Simulation summary

- LiMoOCl2F3(010) surface (space group C2/m): r²SCAN+rVV10 (remark: may be polar) E_surf 0.34 J/m2
- GdIr3O6 (space group C2/m): HSE06 hybrid DFT calculated Eg^dir 3.55 eV, calculated band gap with SOC 3.28 eV
- Ti2Al2C (space group P-3m1): r²SCAN+D4 formation enthalpy -0.61 eV per atom
- CdAlSiAs3 (space group Cc): HSEsol calculated Eg^dir 2.12 eV, calculated band gap with SOC 1.75 eV, ρ_calc 4.70 g/cc, formation energy ΔEcp relative to the most competing phases 15 meV atom⁻¹
- Rh5Ga5Sb (space group P3m1): r²SCAN+rVV10 shear modulus 66 GPa, E 175 GPa
- 2H-MoSe2: Meep, on r²SCAN+rVV10 with the gap of HSE06 wire-grid polarizer extinction ratio at 365 nm 39.4 dB, optical transmission through the wire-grid polarizer (WGP) at 365 nm 62 %
- BaCaSi(211) surface (space group F-43m): r²SCAN+rVV10 (remark: may be polar) E_surf 0.75 J/m2
- Zn4Ga2Te5 (space group I41/amd): r²SCAN+rVV10 formation enthalpy -0.45 eV per atom
- Rb8Ge4Sb4O3S13I4 (space group P1): r²SCAN+rVV10 ρ_calc 3.74 g/cc, formation energy ΔEcp relative to the most competing phases 57 meV atom⁻¹, atomization energy per atom 3.51 eV per atom
- LaPrGd2Cu2TiO10 (space group P2_1): r²SCAN+U (remark: 4f moments left out) max. atomic moment 6.84 μB, magnetization 0.00 T, min(E_non-FM) − EFM -77.8 meV per magnetic atom
- FeOsSi4 (space group Cmce), temperature: 300: HSE06 hybrid DFT phonon thermal conductivity along c at 300 K from Boltzmann transport calculations with the HSE06 hybrid functional 19.47 W/m-K
- CaNi4O8 (space group R-3m): r²SCAN+U ρ_calc 4.32 g/cc, formation energy ΔEcp relative to the most competing phases 24 meV atom⁻¹